PBEsol on HSE06 geometries predicts that interstitial H (charge +1; 0.1 Å into the amorphous SiO2 from the interface at the C face (000-1) of 4H-SiC; nearest its centre are H at 0.0 Å, N at 1.0 Å and O at 2.3 Å) in a stack of nitrided SiO2 on the polar faces of 4H-SiC (remark: atoms' shifts narrowly missed their lab check; one small model of the interface) has an initial-state C 1s binding energy shift due to the defect, for a single atom 3.1 Å from the defect centre of 0.55 eV, an initial-state O 1s binding energy shift due to the defect, for a single atom 3.2 Å from the defect centre of 0.47 eV, a defect-induced N 1s BE shift without final-state effects (mean of 2 atoms 3.2 Å from the defect center) of 0.56 eV, a defect-induced C 1s BE shift without final-state effects (mean of 2 atoms 3.2 Å from the defect center) of 0.54 eV, an initial-state Si 2p binding energy shift due to the defect, for a single atom 3.2 Å from the defect centre of 0.55 eV and an initial-state N 1s binding energy shift due to the defect, for a single atom 3.3 Å from the defect centre of 0.56 eV.